Simulation summary

the gas-phase reaction GaMe2(SiH3) → GaMe(SiH3) + Me was studied in PBE0-D3(BJ), where its d_reactant(Ga-C), leaving ligand equals 1.965 Å, its total Mayer-Wiberg bond order to the leaving ligand equals 0.90, its relaxed bond stiffness (inverse compliance) of the bond being cleaved equals 225 N/m, its q_Bader(leaving ligand) in the reactant equals -0.42 e and its vertical electronic dissociation energy (unrelaxed fragments) equals 348 kJ mol⁻¹.

the gas-phase reaction Ga(tBu)Cl2 → GaCl2 + tBu was studied in PBE0-D3(BJ), where its d_reactant(Ga-C), leaving ligand equals 1.971 Å, its total Mayer-Wiberg bond order to the leaving ligand equals 0.81, its relaxed bond stiffness (inverse compliance) of the bond being cleaved equals 210 N/m, its q_Bader(leaving ligand) in the reactant equals -0.24 e and its vertical electronic dissociation energy (unrelaxed fragments) equals 298 kJ mol⁻¹.

Within PBE0-D3(BJ), the gas-phase reaction GaF3(C2H4) → GaF3 + C2H4 is found to have a d_reactant(Ga-C), leaving ligand of 2.474 Å, a total Mayer-Wiberg bond order to the leaving ligand of 0.33, a q_Bader(leaving ligand) in the reactant of 0.16 e and a vertical electronic dissociation energy (unrelaxed fragments) of 95 kJ mol⁻¹.

Within PBE0-D3(BJ), the gas-phase reaction GaMe2(CH2tBu) → GaMe2 + CH2tBu is found to have a d_reactant(Ga-C), leaving ligand of 1.973 Å, a total Mayer-Wiberg bond order to the leaving ligand of 0.87, a relaxed bond stiffness (inverse compliance) of the bond being cleaved of 217 N/m, a q_Bader(leaving ligand) in the reactant of -0.42 e and a vertical electronic dissociation energy (unrelaxed fragments) of 342 kJ mol⁻¹.

Within PBE0-D3(BJ), the gas-phase reaction GaMe3(C2H4) → GaMe3 + C2H4 (remark: a ligand is only loosely held) is found to have a d_reactant(Ga-C), leaving ligand of 2.772 Å, a total Mayer-Wiberg bond order to the leaving ligand of 0.20, a q_Bader(leaving ligand) in the reactant of 0.05 e and a vertical electronic dissociation energy (unrelaxed fragments) of 35 kJ mol⁻¹.

the gas-phase reaction Ga(CF3)Cl2 → GaCl2 + CF3 was studied in PBE0-D3(BJ), where its d_reactant(Ga-C), leaving ligand equals 2.012 Å, its total Mayer-Wiberg bond order to the leaving ligand equals 0.75, its relaxed bond stiffness (inverse compliance) of the bond being cleaved equals 211 N/m, its q_Bader(leaving ligand) in the reactant equals -0.42 e and its vertical electronic dissociation energy (unrelaxed fragments) equals 283 kJ mol⁻¹.

the gas-phase reaction Ga(nBu)Cl2 → GaCl2 + nBu was studied in PBE0-D3(BJ), where its d_reactant(Ga-C), leaving ligand equals 1.943 Å, its total Mayer-Wiberg bond order to the leaving ligand equals 0.87, its relaxed bond stiffness (inverse compliance) of the bond being cleaved equals 240 N/m, its q_Bader(leaving ligand) in the reactant equals -0.27 e and its vertical electronic dissociation energy (unrelaxed fragments) equals 340 kJ mol⁻¹.

the gas-phase reaction GaMe2(CH2Ph) → GaMe2 + CH2Ph was studied in PBE0-D3(BJ), where its d_reactant(Ga-C), leaving ligand equals 1.989 Å, its total Mayer-Wiberg bond order to the leaving ligand equals 0.78, its relaxed bond stiffness (inverse compliance) of the bond being cleaved equals 206 N/m, its q_Bader(leaving ligand) in the reactant equals -0.46 e and its vertical electronic dissociation energy (unrelaxed fragments) equals 314 kJ mol⁻¹.

the gas-phase reaction Ga(vinyl)Cl2 → GaCl2 + vinyl was studied in PBE0-D3(BJ), where its d_reactant(Ga-C), leaving ligand equals 1.915 Å, its total Mayer-Wiberg bond order to the leaving ligand equals 0.89, its relaxed bond stiffness (inverse compliance) of the bond being cleaved equals 272 N/m, its q_Bader(leaving ligand) in the reactant equals -0.32 e and its vertical electronic dissociation energy (unrelaxed fragments) equals 364 kJ mol⁻¹.

the gas-phase reaction GaBr3(CO) → GaBr3 + CO was studied in PBE0-D3(BJ), where its d_reactant(Ga-C), leaving ligand equals 2.308 Å, its total Mayer-Wiberg bond order to the leaving ligand equals 0.41, its relaxed bond stiffness (inverse compliance) of the bond being cleaved equals 27 N/m, its q_Bader(leaving ligand) in the reactant equals 0.05 e and its vertical electronic dissociation energy (unrelaxed fragments) equals 41 kJ mol⁻¹.

Within PBE0-D3(BJ), the gas-phase reaction GaMe2(nPr) → GaMe2 + nPr is found to have a d_reactant(Ga-C), leaving ligand of 1.973 Å, a total Mayer-Wiberg bond order to the leaving ligand of 0.86, a relaxed bond stiffness (inverse compliance) of the bond being cleaved of 217 N/m, a q_Bader(leaving ligand) in the reactant of -0.42 e and a vertical electronic dissociation energy (unrelaxed fragments) of 337 kJ mol⁻¹.

the gas-phase reaction GaMe2Br → GaMeBr + Me was studied in PBE0-D3(BJ), where its d_reactant(Ga-C), leaving ligand equals 1.944 Å, its total Mayer-Wiberg bond order to the leaving ligand equals 0.89, its relaxed bond stiffness (inverse compliance) of the bond being cleaved equals 242 N/m, its q_Bader(leaving ligand) in the reactant equals -0.37 e and its vertical electronic dissociation energy (unrelaxed fragments) equals 349 kJ mol⁻¹.

Within PBE0-D3(BJ), the gas-phase reaction GaEt → Ga + Et is found to have a d_reactant(Ga-C), leaving ligand of 2.038 Å, a total Mayer-Wiberg bond order to the leaving ligand of 0.89, a relaxed bond stiffness (inverse compliance) of the bond being cleaved of 165 N/m, a q_Bader(leaving ligand) in the reactant of -0.50 e and a vertical electronic dissociation energy (unrelaxed fragments) of 274 kJ mol⁻¹.